Z phase (NbCrN), +1% uniaxial deformation along [110] / PBEsol+DMFT / long-time d-shell moment in the paramagnet (maximum over sites) 0.130 Bohr magnetons / highest instantaneous on-site magnetic moment of the d electrons 1.918 Bohr magnetons / quasiparticle mass enhancement 1.224
Al1 Co1 Pt3 Ti3 (C222, #21), lattice fixed to that of CoAg3Ti3Al / PBEsol+DMFT / long-time d-shell moment in the paramagnet (maximum over sites) 0.214 Bohr magnetons / highest instantaneous on-site magnetic moment of the d electrons 1.610 Bohr magnetons / quasiparticle mass enhancement 1.232
ordered Mn3Si1.5Ge0.5 (R3m, #160), pressure: 6 GPa / PBEsol+DMFT / long-time d-shell moment in the paramagnet (maximum over sites) 0.908 Bohr magnetons / highest instantaneous on-site magnetic moment of the d electrons 2.104 Bohr magnetons / quasiparticle mass enhancement 2.224
Co4 Ni5 Ru1 (P3m1, #156) / PBEsol+DMFT / long-time d-shell moment in the paramagnet (maximum over sites) 1.021 Bohr magnetons / highest instantaneous on-site magnetic moment of the d electrons 1.688 Bohr magnetons / quasiparticle mass enhancement 2.190
Co1 Cu1 S2 Y4 (Amm2, #38), +1.5% equibiaxial strain in (001) / PBEsol+DMFT / long-time d-shell moment in the paramagnet (maximum over sites) 0.298 Bohr magnetons / highest instantaneous on-site magnetic moment of the d electrons 1.472 Bohr magnetons / quasiparticle mass enhancement 1.159
Li2 Rh3 (R-3m, #166), lattice fixed to that of Rh3Ni2 / PBEsol+DMFT / long-time d-shell moment in the paramagnet (maximum over sites) 0.122 Bohr magnetons / highest instantaneous on-site magnetic moment of the d electrons 1.286 Bohr magnetons / quasiparticle mass enhancement 1.199
Cr3 Mg4 Mn4 Mo4 W1 (P-43m, #215) / PBEsol+DMFT / long-time d-shell moment in the paramagnet (maximum over sites) 2.114 Bohr magnetons / highest instantaneous on-site magnetic moment of the d electrons 2.820 Bohr magnetons
Co2 Ga4 Ir1 Ni1 (R-3m, #166) / PBEsol+DMFT / long-time d-shell moment in the paramagnet (maximum over sites) 0.435 Bohr magnetons / highest instantaneous on-site magnetic moment of the d electrons 1.417 Bohr magnetons / quasiparticle mass enhancement 1.632
Pd4Ag3Al (I4/mmm) / PBEsol+DMFT / long-time d-shell moment in the paramagnet (maximum over sites) 0.005 Bohr magnetons / highest instantaneous on-site magnetic moment of the d electrons 0.615 Bohr magnetons / quasiparticle mass enhancement 1.014
Ga1 Pd4 Pt4 (I4/mmm, #139) / PBEsol+DMFT / long-time d-shell moment in the paramagnet (maximum over sites) 0.059 Bohr magnetons / highest instantaneous on-site magnetic moment of the d electrons 0.762 Bohr magnetons / quasiparticle mass enhancement 1.046
Cr2Co3Ir3 (Fmmm), +0.75% uniaxial strain along [100] / PBEsol+DMFT / long-time d-shell moment in the paramagnet (maximum over sites) 0.879 Bohr magnetons / highest instantaneous on-site magnetic moment of the d electrons 2.219 Bohr magnetons / quasiparticle mass enhancement 1.686
manganese ditelluride (P63mc, #186), lattice fixed to that of TiTe2 / PBEsol+DMFT / long-time d-shell moment in the paramagnet (maximum over sites) 3.236 Bohr magnetons / highest instantaneous on-site magnetic moment of the d electrons 3.448 Bohr magnetons
Fe4 In1 Ti1 (F-43m, #216) / PBEsol+DMFT / long-time d-shell moment in the paramagnet (maximum over sites) 1.042 Bohr magnetons / highest instantaneous on-site magnetic moment of the d electrons 2.025 Bohr magnetons / quasiparticle mass enhancement 2.529
Fe1 Mn1 Ni2 (P4/mmm, #123) / PBEsol+DMFT / long-time d-shell moment in the paramagnet (maximum over sites) 2.756 Bohr magnetons / highest instantaneous on-site magnetic moment of the d electrons 3.156 Bohr magnetons
V5Re6Si (Cmmm) / PBEsol+DMFT / long-time d-shell moment in the paramagnet (maximum over sites) 0.000 Bohr magnetons / highest instantaneous on-site magnetic moment of the d electrons 1.738 Bohr magnetons / quasiparticle mass enhancement 1.058
Ge1 Pr1 Ti1 (P4/nmm, #129) / PBEsol+DMFT / long-time d-shell moment in the paramagnet (maximum over sites) 0.344 Bohr magnetons / highest instantaneous on-site magnetic moment of the d electrons 1.651 Bohr magnetons / quasiparticle mass enhancement 1.207
Cr1 Mn3 Mo2 (R-3m, #166) / PBEsol+DMFT / long-time d-shell moment in the paramagnet (maximum over sites) 0.460 Bohr magnetons / highest instantaneous on-site magnetic moment of the d electrons 2.032 Bohr magnetons / quasiparticle mass enhancement 1.396
Fe5 Mn2 Ti1 (I4/mmm, #139), -1.5% equibiaxial strain in (001) / PBEsol+DMFT / long-time d-shell moment in the paramagnet (maximum over sites) 2.796 Bohr magnetons / highest instantaneous on-site magnetic moment of the d electrons 3.207 Bohr magnetons
Cr1 Hf1 N4 Ti2 (R3m, #160), pressure: 6 GPa / PBEsol+DMFT / long-time d-shell moment in the paramagnet (maximum over sites) 1.787 Bohr magnetons / highest instantaneous on-site magnetic moment of the d electrons 2.357 Bohr magnetons
Al4 Mn1 Rh2 (R-3m, #166) / PBEsol+DMFT / long-time d-shell moment in the paramagnet (maximum over sites) 2.989 Bohr magnetons / highest instantaneous on-site magnetic moment of the d electrons 3.234 Bohr magnetons
Fe3 Ir2 Ni5 (P3m1, #156) / PBEsol+DMFT / long-time d-shell moment in the paramagnet (maximum over sites) 2.118 Bohr magnetons / highest instantaneous on-site magnetic moment of the d electrons 2.528 Bohr magnetons
Br1 Co2 Na5 S4 (I4mm, #107) / PBEsol+DMFT / long-time d-shell moment in the paramagnet (maximum over sites) 2.754 Bohr magnetons / highest instantaneous on-site magnetic moment of the d electrons 2.804 Bohr magnetons
Mo1 O6 Ta1 V1 (P42nm, #102) / PBEsol+DMFT (remark: not the ground state) / long-time d-shell moment in the paramagnet (maximum over sites) 0.746 Bohr magnetons / highest instantaneous on-site magnetic moment of the d electrons 1.740 Bohr magnetons / quasiparticle mass enhancement 1.792
Co1 Fe3 Ni2 Pt2 (Pmmm, #47), +1.5% uniaxial deformation along [100] / PBEsol+DMFT / long-time d-shell moment in the paramagnet (maximum over sites) 2.437 Bohr magnetons / highest instantaneous on-site magnetic moment of the d electrons 2.713 Bohr magnetons